Computed values

Ag2CdSnSe4 (I-42m); rev-vdW-DF2; volume 28.8 Å³ per atom
stannite silver zinc tin sulfide; B3PW91; volume 23.3 Å³ per atom
trigonal AlSbSiS (#156); rev-vdW-DF2; volume 25.7 Å³ per atom
tetragonal Ge5Si (#119), +1.6% biaxial strain parallel to (001); PET-MAD-S 1.6 (machine-learned potential); volume 22.8 Å³ per atom
orthorhombic La2CuAl (#25); PBEsol; volume 23.6 Å³ per atom
monoclinic ordered Al2As0.5Sb0.5Bi (#10), external pressure of 0.5 GPa; HSE06; volume 23.0 Å³ per atom
tetragonal W2Pt (#140); MACE-MPA-0 (machine-learned potential); volume 16.1 Å³ per atom
cubic LiNbFeSn (#216); PBEsol; volume 14.1 Å³ per atom